Calculations on YPd2In7 (I4/mmm) with r2SCAN meta-GGA yield an interband ε2 (3 eV) of 13 and an interband ε2 (5 eV) of 5.5.
With r2SCAN shifted to the HSE06 gap, we obtain for rhombohedral BiSrBaSbO$_{6}$ (R3) an onset of direct absorption at 1 per μm of 3.99 eV, a computed onset above band gap of 0.88 eV, an onset of direct absorption at 10 per μm of 4.02 eV, a direct absorption at 589 nm of 0.00 per μm and an efficiency of an ideal solar cell 0.5 μm thick by direct absorption of 0.0 %.